A self-trapped hole (STH) in Mo2RuSe4 (space group P-1, triclinic) was studied in DFT (r2SCAN) (remark: no self-trapped carrier was found), where its E_trap equals 0.00 eV.